formula; system; functional; remark; result
bond scission of adsorbed PH₂ that gives PH* and H* on rhodium (211); -; harmonic transition-state theory on RPBE//rev-vdW-DF2; no saddle, as the path falls straight to the products; "log10 of the forward rate coefficient in s⁻¹ at 200 °C 8.3; log10 of the forward rate coefficient in s⁻¹ at 300 °C 9.0; log10 of the forward rate coefficient in s⁻¹ at 400 °C 9.5; base-10 logarithm of the per-site reverse rate constant in s⁻¹ at 300 °C and unit coverages -0.8"
reaction Ru(EtCp)(dmpd)* + O* → Ru(CH3C(CH2)CC(CH2)CH3)(EtCp)* + OH* on Ru(10-11); dmpd: 2,4-dimethylpentadienyl; harmonic transition-state theory on r²SCAN+rVV10//rev-vdW-DF2; the same calculation in rev-vdW-DF2 missed its lab check on barriers; "log10 of the site-normalized forward rate constant in s⁻¹ at unit coverages, 200 °C -4.3; log10 of the site-normalized forward rate constant in s⁻¹ at unit coverages, 300 °C -1.2; log10 of the site-normalized forward rate constant in s⁻¹ at unit coverages, 400 °C 1.0; base-10 logarithm of the per-site reverse rate constant in s⁻¹ at 300 °C and unit coverages -25.7"
SiClI₂(ads) → SiI₂(ads) + Cl(ads) on Si-terminated IrSi(011) (axes b < a < c); -; harmonic transition-state theory on r²SCAN+rVV10//rev-vdW-DF2; "the same calculation in rev-vdW-DF2 missed its lab check on barriers; the saddle has no imaginary mode on a rigid slab"; "log10 of the forward rate coefficient in s⁻¹ at 200 °C 11.3; log10 of the forward rate coefficient in s⁻¹ at 300 °C 11.5; log10 of the forward rate coefficient in s⁻¹ at 400 °C 11.7; base-10 logarithm of the per-site reverse rate constant in s⁻¹ at 300 °C and unit coverages 4.4"
the reaction CH3CN* → CH2CN* + H* on Ni/Si-terminated NiSi(111); -; harmonic transition-state theory on optB88-vdW//rev-vdW-DF2; the same calculation in rev-vdW-DF2 missed its lab check on barriers; "log10 of the forward rate coefficient in s⁻¹ at 200 °C 1.6; log10 of the forward rate coefficient in s⁻¹ at 300 °C 3.5; log10 of the forward rate coefficient in s⁻¹ at 400 °C 4.9; base-10 logarithm of the per-site reverse rate constant in s⁻¹ at 300 °C and unit coverages 2.0; log10 of the reaction probability per incident gas molecule at 300 °C 0.0"
SiClI* → SiI* + Cl* on C49 TiSi₂(021) (Si-terminated, a < c < b setting); -; harmonic transition-state theory on rev-vdW-DF2; "this method missed its lab check on barriers; the saddle has no imaginary mode on a rigid slab; the surface itself rearranges"; "log10 of the forward rate coefficient in s⁻¹ at 200 °C 10.2; log10 of the forward rate coefficient in s⁻¹ at 300 °C 10.6; log10 of the forward rate coefficient in s⁻¹ at 400 °C 10.8; base-10 logarithm of the per-site reverse rate constant in s⁻¹ at 300 °C and unit coverages 4.3"
reaction Mo(PhEt)2* + O* → Mo(PhEt)* + cyclo[C(CH2CH3)(O)CHCHCHCHCH]* on Mo(321); PhEt: ethylbenzene; harmonic transition-state theory on rev-vdW-DF2; "this method missed its lab check on barriers; close to its periodic image, so may depend on the cell's size; the saddle is only one stage's, and another may be higher; DFT didn't follow the whole path"; "log10 of the site-normalized forward rate constant in s⁻¹ at unit coverages, 200 °C -13.0; log10 of the site-normalized forward rate constant in s⁻¹ at unit coverages, 300 °C -8.6; log10 of the site-normalized forward rate constant in s⁻¹ at unit coverages, 400 °C -5.6; base-10 logarithm of the per-site reverse rate constant in s⁻¹ at 300 °C and unit coverages 1.6"
splitting of surface-bound SiH₂ into surface-bound SiH and H on the Co/Si-terminated (100) face of CoSi already carrying 12.8 adsorbed silicon atoms per square nanometer; 1.17 nm² cell; harmonic transition-state theory on optB88-vdW//rev-vdW-DF2; "the same calculation in rev-vdW-DF2 missed its lab check on clean surfaces' barriers; the surface itself rearranges"; "log10 of the forward rate coefficient in s⁻¹ at 200 °C 4.2; log10 of the forward rate coefficient in s⁻¹ at 300 °C 5.8; log10 of the forward rate coefficient in s⁻¹ at 400 °C 6.8"
the reaction CH3C* → CH3* + C* on Si-terminated TaSi2(10-12); -; harmonic transition-state theory on optB88-vdW//rev-vdW-DF2; "the same calculation in rev-vdW-DF2 missed its lab check on barriers; the surface itself rearranges"; "log10 of the forward rate coefficient in s⁻¹ at 200 °C -7.2; log10 of the forward rate coefficient in s⁻¹ at 300 °C -3.6; log10 of the forward rate coefficient in s⁻¹ at 400 °C -1.0; base-10 logarithm of the per-site reverse rate constant in s⁻¹ at 300 °C and unit coverages 0.6"
SiH₂I* → SiHI* + H* on the Si-terminated tetragonal WSi₂(112) surface; -; harmonic transition-state theory on rev-vdW-DF2; this method missed its lab check on barriers; "log10 of the forward rate coefficient in s⁻¹ at 200 °C 7.6; log10 of the forward rate coefficient in s⁻¹ at 300 °C 8.4; log10 of the forward rate coefficient in s⁻¹ at 400 °C 8.9; base-10 logarithm of the per-site reverse rate constant in s⁻¹ at 300 °C and unit coverages 4.8"
elementary step Ta(NH₃)Cl₄(ad) → TaCl₄(ad) + NH₃(ad) on ε-TaN(101̄1) terminated by N atoms; -; harmonic transition-state theory on rev-vdW-DF2; this method missed its lab check on barriers; "log10 of the forward rate coefficient in s⁻¹ at 200 °C 2.9; log10 of the forward rate coefficient in s⁻¹ at 300 °C 4.7; log10 of the forward rate coefficient in s⁻¹ at 400 °C 6.1; base-10 logarithm of the per-site reverse rate constant in s⁻¹ at 300 °C and unit coverages -3.5"
elementary step Al(C₂H₅)₃* + TiF₄* → Al(C₂H₅)₃F* + TiF₃* on the Al-terminated (110) surface of γ-TiAl; -; harmonic transition-state theory on r²SCAN+rVV10//rev-vdW-DF2; "the same calculation in rev-vdW-DF2 missed its lab check on barriers; only an estimate, as no saddle converged; the slab's lower magnetic state isn't used"; "log10 of the site-normalized forward rate constant in s⁻¹ at unit coverages, 200 °C 2.6; log10 of the site-normalized forward rate constant in s⁻¹ at unit coverages, 300 °C 4.4; log10 of the site-normalized forward rate constant in s⁻¹ at unit coverages, 400 °C 5.7"
surface reaction CH₃NH_ads → CH₂NH_ads + H_ads on Al₃Sc(111), Al/Sc termination; -; harmonic transition-state theory on rev-vdW-DF2; this method missed its lab check on barriers; "log10 of the forward rate coefficient in s⁻¹ at 200 °C 4.5; log10 of the forward rate coefficient in s⁻¹ at 300 °C 5.9; log10 of the forward rate coefficient in s⁻¹ at 400 °C 6.9; base-10 logarithm of the per-site reverse rate constant in s⁻¹ at 300 °C and unit coverages 4.2"
the reaction CH3CH2CH2* → CH3CH2CH* + H* on Al-terminated Al3Ta(110); -; harmonic transition-state theory on RPBE//rev-vdW-DF2; -; "log10 of the forward rate coefficient in s⁻¹ at 200 °C -5.2; log10 of the forward rate coefficient in s⁻¹ at 300 °C -2.1; log10 of the forward rate coefficient in s⁻¹ at 400 °C 0.1; base-10 logarithm of the per-site reverse rate constant in s⁻¹ at 300 °C and unit coverages 3.1"
C₂H₅(ads) → C₂H₄(ads) + H(ads) on Al-terminated Al₃Ti(110); -; harmonic transition-state theory on optB88-vdW//rev-vdW-DF2; the same calculation in rev-vdW-DF2 missed its lab check on barriers; "log10 of the forward rate coefficient in s⁻¹ at 200 °C -0.2; log10 of the forward rate coefficient in s⁻¹ at 300 °C 2.0; log10 of the forward rate coefficient in s⁻¹ at 400 °C 3.6; base-10 logarithm of the per-site reverse rate constant in s⁻¹ at 300 °C and unit coverages 7.1"
the reaction CH2C(O)O* → CH2CO* + O* on Cu(111); -; harmonic transition-state theory on RPBE//rev-vdW-DF2; -; "log10 of the forward rate coefficient in s⁻¹ at 200 °C 6.1; log10 of the forward rate coefficient in s⁻¹ at 300 °C 7.4; log10 of the forward rate coefficient in s⁻¹ at 400 °C 8.4; base-10 logarithm of the per-site reverse rate constant in s⁻¹ at 300 °C and unit coverages 11.8"
SiH₂F(ads) → SiHF(ads) + H(ads) on Si-terminated NiSi₂(111); -; harmonic transition-state theory on optB88-vdW//rev-vdW-DF2; the same calculation in rev-vdW-DF2 missed its lab check on barriers; "log10 of the forward rate coefficient in s⁻¹ at 200 °C 4.6; log10 of the forward rate coefficient in s⁻¹ at 300 °C 5.9; log10 of the forward rate coefficient in s⁻¹ at 400 °C 6.8; base-10 logarithm of the per-site reverse rate constant in s⁻¹ at 300 °C and unit coverages 6.9"
reaction Pt(CH3)2(cod)* → Pt(CH2)(CH3)(cod)* + H* on Si-terminated PtSi(011) (axes b < a < c); cod: 1,5-cyclooctadiene; harmonic transition-state theory on r²SCAN+rVV10//rev-vdW-DF2; "the same calculation in rev-vdW-DF2 missed its lab check on barriers; it probably has a faster way to split"; "log10 of the forward rate coefficient in s⁻¹ at 200 °C 0.6; log10 of the forward rate coefficient in s⁻¹ at 300 °C 2.8; log10 of the forward rate coefficient in s⁻¹ at 400 °C 4.3; base-10 logarithm of the per-site reverse rate constant in s⁻¹ at 300 °C and unit coverages -7.0; log10 of the reaction probability per incident gas molecule at 300 °C 0.0"
HCO* → CO* + H* on the Si-terminated tetragonal MoSi₂(112) surface; -; harmonic transition-state theory on RPBE//rev-vdW-DF2; -; "log10 of the forward rate coefficient in s⁻¹ at 200 °C 6.7; log10 of the forward rate coefficient in s⁻¹ at 300 °C 8.1; log10 of the forward rate coefficient in s⁻¹ at 400 °C 9.1; base-10 logarithm of the per-site reverse rate constant in s⁻¹ at 300 °C and unit coverages 6.1"
the reaction CHCNC* → CHC* + CN* on Al/Ir-terminated IrAl(110); -; harmonic transition-state theory on r²SCAN+rVV10//rev-vdW-DF2; the same calculation in rev-vdW-DF2 missed its lab check on barriers; "log10 of the forward rate coefficient in s⁻¹ at 200 °C 10.6; log10 of the forward rate coefficient in s⁻¹ at 300 °C 11.2; log10 of the forward rate coefficient in s⁻¹ at 400 °C 11.5; base-10 logarithm of the per-site reverse rate constant in s⁻¹ at 300 °C and unit coverages 6.1"
transfer of one hydrogen atom from adsorbed CH₃CH to the Mo/N-terminated β-Mo₂N(001) surface to leave adsorbed CH₃C; -; harmonic transition-state theory on optB88-vdW//rev-vdW-DF2; the same calculation in rev-vdW-DF2 missed its lab check on barriers; "log10 of the forward rate coefficient in s⁻¹ at 200 °C 13.0; log10 of the forward rate coefficient in s⁻¹ at 300 °C 13.0; log10 of the forward rate coefficient in s⁻¹ at 400 °C 13.0; base-10 logarithm of the per-site reverse rate constant in s⁻¹ at 300 °C and unit coverages 7.2"
CCHCHCCHC(a) → CHCCHCHC(a) + C(a) on the iridium (111) surface; -; harmonic transition-state theory on optB88-vdW//rev-vdW-DF2; the same calculation in rev-vdW-DF2 missed its lab check on barriers; "log10 of the forward rate coefficient in s⁻¹ at 200 °C -0.1; log10 of the forward rate coefficient in s⁻¹ at 300 °C 2.2; log10 of the forward rate coefficient in s⁻¹ at 400 °C 3.9; base-10 logarithm of the per-site reverse rate constant in s⁻¹ at 300 °C and unit coverages 3.5"
reaction Cu(hfac)2* → Cu(hfac)* + hfac* on Al-terminated θ-CuAl2(001) precovered with 3.8 C2H5 per nm²; 1.83 nm² cell, hfac: hexafluoroacetylacetonate; harmonic transition-state theory on optB88-vdW//rev-vdW-DF2; "the same calculation in rev-vdW-DF2 missed its lab check on clean surfaces' barriers; the surface itself rearranges; may be too fast, as any rise to the separated fragments isn't counted; further bonds break past the saddle"; "log10 of the forward rate coefficient in s⁻¹ at 200 °C 8.7; log10 of the forward rate coefficient in s⁻¹ at 300 °C 9.3; log10 of the forward rate coefficient in s⁻¹ at 400 °C 9.6; log₁₀ of the reaction probability per gas-surface collision at 300 °C, without blocking by the layer 0.0"
the reaction Ru(Me-amd)2* + H* → Ru(Me-amd)* + HMe-amd* on Al-terminated RuAl(100); HMe-amd: N,N'-dimethylacetamidine, Me-amd: N,N'-dimethylacetamidinate; harmonic transition-state theory on rev-vdW-DF2; "this method missed its lab check on barriers; only an estimate, as no saddle converged"; "log10 of the site-normalized forward rate constant in s⁻¹ at unit coverages, 200 °C -7.3; log10 of the site-normalized forward rate constant in s⁻¹ at unit coverages, 300 °C -3.6; log10 of the site-normalized forward rate constant in s⁻¹ at unit coverages, 400 °C -1.0; base-10 logarithm of the per-site reverse rate constant in s⁻¹ at 300 °C and unit coverages 3.0"
the reaction SiICH2CHCH2* → CH2CHCH2* + SiI* on Si-terminated MnP-type RhSi(011) (axes b < a < c); -; harmonic transition-state theory on rev-vdW-DF2; this method missed its lab check on barriers; "log10 of the forward rate coefficient in s⁻¹ at 200 °C 4.6; log10 of the forward rate coefficient in s⁻¹ at 300 °C 6.4; log10 of the forward rate coefficient in s⁻¹ at 400 °C 7.6; base-10 logarithm of the per-site reverse rate constant in s⁻¹ at 300 °C and unit coverages 7.7"
CO₂(ads) → CO(ads) + O(ads) on Si-terminated Mo₃Si(110); -; harmonic transition-state theory on rev-vdW-DF2; this method missed its lab check on barriers; "log10 of the forward rate coefficient in s⁻¹ at 200 °C 10.2; log10 of the forward rate coefficient in s⁻¹ at 300 °C 10.9; log10 of the forward rate coefficient in s⁻¹ at 400 °C 11.3; base-10 logarithm of the per-site reverse rate constant in s⁻¹ at 300 °C and unit coverages -0.3; log10 of the reaction probability per incident gas molecule at 300 °C -2.0"